Task: estimate the rev-vdW-DF2//r²SCAN+rVV10 result for OH on a Si(100)-(2×1) slab whose dimer atoms each carry one F (coverage 0.85 per nm², reacted: its O on 2 Si, inserted into a surface bond, and in the surface 1 Si-Si bond opened) (remark: not checked against measurements; electrons probably enter the slab's conduction band, so it's sensitive to the cell and method; other products may be lower).
Answer: reactive adsorption energy relative to the gas-phase molecule (negative = exothermic) -3.42 eV

Task: estimate the RPBE-D3//r²SCAN+rVV10 result for NH2 adsorbed on amorphous SiO2 with 2.1 OSiMe3 and 2.1 OH per nm² (coverage 0.69 per nm², reacted: its N on 1 Si, CH3 came loose from the slab, and in the surface 1 Si-C bond opened) (remark: not checked against measurements; one small patch, and a learned potential made the glass; the surface is metastable, as it has a lower form; other products may be lower).
Answer: reactive adsorption energy relative to the gas-phase molecule (negative = exothermic) -0.85 eV